Computed values

- Y3GeC (Cmcm), (100) surface, 7.4 Å film: r²SCAN (remark: doubtful: the cells may differ in a second way, such as a distortion that only some of them made, so their differences needn't come from the stated change) specific surface energy 1.24 J m-2
- rubidium telluride Rb₂Te₅ (C2/m), (001) facet, 10.2 Å thick film: vdW-DF2 (remark: doubtful: it includes the strain energy of another functional's geometry) specific surface energy 0.20 J m-2
- lanthanum gold gallium germanide La₃AuGa₃Ge₂ (P6̄2m), (101̄0) facet, 18.9 Å thick film: GGA-PBEsol specific surface energy 0.93 J m-2
- (100) BrHK₂O surface (P2₁/m), 6.3 Å thick film: r²SCAN specific surface energy 0.22 J m-2
- Rh-Ni compound Rh₂Ni₃ (Immm), (001) facet, 12.8 Å thick film: SOGGA (remark: doubtful: it includes the strain energy of another functional's geometry) specific surface energy 2.61 J m-2
- Ta-W-Mo compound Ta₃WMo₂ (P4/mmm), (101) facet, 9.1 Å thick film: r²SCAN+SOC (remark: doubtful: it includes the strain energy of another functional's geometry) specific surface energy 3.37 J m-2
- TaVSi (Pnma), (001) surface, 7.8 Å film: SCAN+rVV10 (remark: doubtful: it includes the strain energy of another functional's geometry) specific surface energy 3.22 J m-2
- Sc-Hf-Pt compound ScHf₃Pt₂ (Pmc2₁), (110) facet, 7.9 Å thick film: HSE06 (remark: doubtful: it includes the strain energy of another functional's geometry) specific surface energy 2.19 J m-2